Formula	Symmetry	Theory	Remark	Energy of mixing from Sn and Ge in the Ia-3 structure [meV/atom]
ordered Sn0.25Ge0.75	Cc	rSCAN	doubtful: it includes the strain energy of another functional's geometry	17.39